DFT results

Ca2 Ge3 Mg1 Zn4 (P$\bar{4}$m2), silver substitutional on magnesium ($\mathrm{Ag_{Mg}}$), sublattice concentration 1/4
functional: r2SCAN
density of states within about 0.4 eV of the Fermi level: 0.196 states/eV per atom

Cu1 Hf6 Zn5(001) slab (Immm), film 6.9 angstroms in thickness
functional: HSE03
density of states within about 0.2 eV of the Fermi level: 0.726 states/eV per atom